crystal, space group, case, method, result, experiment
Mg3Cd5S8, "R3m, No. 160", -, HSE06 hybrid DFT, theoretical Eg 2.67 eV, -
CsRb2Ag3As2, "R-3m, No. 166", -1.5% (0001) biaxial strain, r2SCAN meta-GGA, conduction-band effective mass 0.30 m0, -
germanium diselenide, "P4_12_12, No. 92", -, r²SCAN+rVV10, theoretical lowest direct band-gap energy E_dir 1.798 eV, GeSe2 (P21/c): band gap 2.5 eV (crystalline)
AsS2, "P6_3/mmc, No. 194", -, rev-vdW-DF2, average DOS within approximately ±0.2 eV of the Fermi level 0.573 states/eV per atom; energy relative to the P21 phase 354.4 meV atom⁻¹, -